Compound  Symmetry  Case  Method  Result
CGeO8Si2  No. 143  at 15 GPa  r²SCAN  mh* (harmonic average over directions) 1.708 m₀
ordered GaSe0.25S0.75  No. 6  -  PBEsol  mh* (harmonic average over directions) 0.541 m₀; GH 12.36 GPa; Young's modulus (Voigt–Reuss–Hill average) 31.33 GPa; Poisson's ratio (Hill) 0.267; isotropic aggregate VP 3.068 km/s